Computed values

| Formula | Space group | Case | Theory | Remark | A$_{iso}$(¹⁷⁷Hf) [MHz] | ¹⁷⁷Hf dipolar HFC A$_{dip}$ (A∥ = A$_{iso}$ + 2A_dip) [MHz] |
|---|---|---|---|---|---|---|
| monoclinic hafnia | #14 | S dopant on an O site neighboring an interstitial Cu atom, charge +2, spin 1/2, on the O site with 3 Hf at a mean 2.08 Å, about C1 symmetry, nucleus: Hf with 7 O at 2.06 to 2.21 Å and 1 Cu at 2.61 Å, 2.61 Å from the atom with the most spin | DFT-HSE06 | hardly checked against measurements for such a metal; the isotropic part lacks core polarization | -4.67 | -0.25 |